La4AuAl3 (P4/mmm) was studied in DFT (r2SCAN), where its G equals 18.7 GPa, its Young's modulus (Y) equals 50.3 GPa, its negative ratio of transverse to axial strain equals 0.35, its volumetric mass density equals 6.30 g/cc, its modulus of hydrostatic compression equals 54.2 GPa and its elastic anisotropy (universal index) equals 9.0.